transition-state theory with Eckart tunneling on r2SCAN-D4//ωB97X-D3(BJ) predicts that the gas-phase proton-transfer reaction Pt(CH3O)2F4 + CH3OH → Pt(CH3O)3F3 + HF (remark: the same calculation in ωB97M-V missed its lab check on rates; strong spin-orbit coupling is left out) has a log10 of the rate constant in cm³ molecule⁻¹ s⁻¹ (100 °C, high-pressure limit) of -24.8, a log10 of the rate constant in cm³ molecule⁻¹ s⁻¹ (200 °C, high-pressure limit) of -22.4, a log10 of the rate constant in cm³ molecule⁻¹ s⁻¹ (300 °C, high-pressure limit) of -20.8 and a log10 of the rate constant in cm³ molecule⁻¹ s⁻¹ (400 °C, high-pressure limit) of -19.7.
DFT-r2SCAN gives Si substituting for C at the Si-core 90° basal Shockley partial dislocation in SiC (silicon carbide) in P63mc, No. 186 (4H polytype, Burgers vector 1/3⟨1-100⟩, line along ⟨11-20⟩, glide plane (0001), core structure: glide set, with the double-period reconstruction, one defect per 12.3 Å of line) a distance from Si to its nearest atom (in the bulk, charge 0) of 2.15 Å, a Löwdin charge of Si (in the bulk, charge 0) of -0.21 e and a relaxation volume (in the bulk, charge 0) of 15.7 Å³.
rev-vdW-DF2 gives a cluster of 2 bismuth atoms on hydroxylated monoclinic HfO2(-111) with 2.3 terminal OH per nm² and 2.3 bridging OH per nm² (best structure from the search, no reaction with the substrate) (remark: the same calculation in r2SCAN+rVV10 missed its lab check) a binding energy per atom against isolated adatoms (positive if bound) of 1.10 eV, an energy to detach one atom as an isolated adatom of 2.19 eV and a binding energy per atom against free atoms (positive if bound) of 1.90 eV.
r2SCAN-D4//ωB97X-D3(BJ) predicts that the gas-phase Rh(hfac)(CO)2 + NH3 oxidative addition yielding RhH(hfac)(NH2)(CO)2 (hfac: hexafluoroacetylacetonate) (remark: the same calculation in ωB97M-V missed its lab check on transition metals' reaction enthalpies) has a reaction enthalpy at 298 K of 90.5 kJ/mol.